Simulation summary

Within r2SCAN+rVV10, BaSrZnGa (R3m) is found to have a reflectance (450 nm) of 43 %, a reflectance (550 nm) of 56 %, a reflectance (633 nm) of 58 % and a reflectance (650 nm) of 58 %.